Computed values

RuOF(a) → RuO(a) + F(a) on the Ru(0001) surface with a preadsorbed iodine density of 5.9 atoms/nm², 1.02 nm² cell | harmonic transition-state theory on RPBE//rev-vdW-DF2 (remark: the barrier may be too low, as DFT didn't follow the whole path) | log10 of the forward rate constant in s⁻¹ (200 °C) 1.9 | log10 of the forward rate constant in s⁻¹ (300 °C) 3.7 | log10 of the forward rate constant in s⁻¹ (400 °C) 4.9 | log10 of the backward rate constant in s⁻¹ (300 °C, per site at unit coverages) 1.6
the reaction CCHCHCCCHO* → CCHCHCCCO* + H* on Mo(111) | harmonic transition-state theory on RPBE//rev-vdW-DF2 | log10 of the forward rate constant in s⁻¹ (200 °C) 8.1 | log10 of the forward rate constant in s⁻¹ (300 °C) 9.0 | log10 of the forward rate constant in s⁻¹ (400 °C) 9.7 | log10 of the backward rate constant in s⁻¹ (300 °C, per site at unit coverages) 4.8